When AuRb$_{3}$C$_{4}$N$_{4}$ (No. 161) is calculated with r2SCAN+SOC, the calculated energy band gap is 4.61 eV.

We ran evGW0@r2SCAN on TaLaBa$_{2}$O$_{6}$ (No. 12) (-1% biaxial strain in the (001) plane) and found that its calculated energy band gap is 5.36 eV.

We ran HSE12s on RbCrSe2 (R3m) and found that its calculated energy band gap is 1.51 eV.

We ran PBEsol on Zr3Se2S (R32) and found that its calculated energy band gap is 0.00 eV.

Measurements on Si0.5Ge0.5 (alloy, amorphous) find an optical gap of 1.45 eV (film, hydrogenated a-Si,Ge:H, about 50 at.% Ge, glow discharge, Tauc plot). We ran PBEsol on zinc-blende Si$_{0.5}$Ge$_{0.5}$ (-1% biaxial strain in the (110) plane) and found that its calculated energy band gap is 0.32 eV.

We ran HISS on ordered Sn$_{0.3}$Si$_{0.7}$ (No. 119) (at 1 GPa) (remark: doubtful) and found that its calculated energy band gap is 0.24 eV.

When anti-K2NiF4-type Ca$_{4}$Sb$_{2}$O is calculated with GW (G₀W₀@r2SCAN), the calculated energy band gap is 2.16 eV.

We ran HSE06 on In$_{2}$Ni$_{2}$Sb (No. 164) (on the lattice of Au2In2Sb) and found that its calculated energy band gap is 0.00 eV.

We ran GLLB-SC on ZrCl$_{4}$ (zirconium tetrachloride) (No. 121) and found that its calculated energy band gap is 7.27 eV.

When CdCu$_{4}$Ca (No. 216) is calculated with LDA, the calculated energy band gap is 0.00 eV.

We ran HSE06 on VTl$_{3}$Se$_{3}$S (No. 160) and found that its calculated energy band gap is 2.42 eV.

When ordered Sc$_{0.5}$Al$_{0.5}$N (No. 166) (at 2.5 GPa) is calculated with PBE0, the calculated energy band gap is 2.62 eV.

We ran SCAN on Cs2Pt3Te4 (Fmmm) and found that its calculated energy band gap is 1.16 eV.

We ran vdW-DF on Tl$_{3}$H$_{2}$F (No. 139) and found that its calculated energy band gap is 0.70 eV.

We ran HSE06 on V$_{3}$Zr (No. 225) (on the lattice of TiV3) and found that its calculated energy band gap is 0.00 eV.

Experimentally, MgO (Fm-3m) has a band gap of 7.67 eV (ground-state structure, not zinc-blende; at Γ). When NiAs-type magnesium oxide is calculated with HSE06, the calculated energy band gap is 6.18 eV.

When InSr$_{2}$ (No. 139) is calculated with HSE06, the calculated energy band gap is 0.00 eV.

We ran HSE12s on Ti$_{2}$SnC (titanium tin carbide) (No. 160) and found that its calculated energy band gap is 0.00 eV.

We ran PBEsol on YBa$_{2}$O$_{4}$ (No. 139) and found that its calculated energy band gap is 0.00 eV.

When In$_{3}$ZnY$_{2}$ (No. 8) (on the lattice of Ca2ZnIn3) is calculated with AM05, the calculated energy band gap is 0.00 eV.

We ran HISS on InAg$_{2}$ (No. 63) and found that its calculated energy band gap is 0.00 eV.

When Ba2TiTaO6 (Fm-3m) is calculated with WC, the calculated energy band gap is 0.00 eV.

When AlGaBaSe$_{4}$ (No. 125) is calculated with HSE06, the calculated energy band gap is 2.91 eV.

We ran PBEsol on VNbY$_{2}$O$_{8}$ (No. 82) and found that its calculated energy band gap is 2.89 eV.

We ran HSE06 on MgAuCaSi$_{2}$ (No. 119) and found that its calculated energy band gap is 0.00 eV.

In the lab, BaGe2 (orthorhombic, Pnma) shows a band gap of 1.0 eV. We ran HSEsol on BaGe$_{2}$ (barium digermanide) (No. 166) and found that its calculated energy band gap is 0.00 eV.

We ran DD-r2SCANH on ScRbO2 (P63/mmc) and found that its calculated energy band gap is 3.64 eV.

When ScGaInP$_{3}$ (No. 186) (on the lattice of InGaAlP3) is calculated with HSE06, the calculated energy band gap is 1.57 eV.

When SnScAgS$_{4}$ (No. 74) is calculated with MGGAC, the calculated energy band gap is 0.76 eV.

When CdRuSr₂O₆ (#12) is calculated with AM05, the calculated energy band gap is 0.00 eV.

When Ba$_{2}$CN$_{2}$Cl$_{2}$ (No. 12) (on the lattice of Sr2CN2Cl2) is calculated with GLLB-SC, the calculated energy band gap is 7.17 eV.

When AlInAsSb (No. 25) (at 1 GPa) is calculated with M06-SX, the calculated energy band gap is 0.96 eV.